First-principles data

Q: What does GGA-PBEsol give for the (100) surface plane of SrLaCo (No. 63) (5.9 Å thick film) (remark: doubtful: a label or description may not fit the structure that was computed)?
A: The net magnetic moment μ is 0.22 μB/atom.

Task: estimate the r²SCAN result for Nb₄BC₇ (No. 187).
Answer: atomic volume 9.1 Å^3/atom

Q: What does r²SCAN give for La4Ni3O8 (Fmmm)?
A: The electronic density of states near the Fermi level (within about 0.4 eV) is 0.220 states/eV per atom.

Q: What does HSE give for a neutral Mo antisite on the Nb site in NbMoO₄ (No. 119) (30-atom simulation cell, with respect to the elemental phases) (remark: doubtful: it includes the strain energy of another functional's geometry)?
A: The formation enthalpy is 2.73 eV.